Al substituting for the C atom at a dangling-bond site (three Si back bonds) near the interface between SiO2 and the polar faces of 4H-SiC, 4H-SiC(000-1) C-face/SiO2, interface no. 2, 0.9 Å on the semiconductor side | HISS (remark: one site in one model; a metastable level in HSE06; includes a wider rearrangement of the stack; its depth differs with its charge; the same calculation in HSE06 missed its lab check) | transition level above valence band of 4H-SiC (+4/+3) 1.01 eV | transition level above valence band of 4H-SiC (+3/+2) 0.89 eV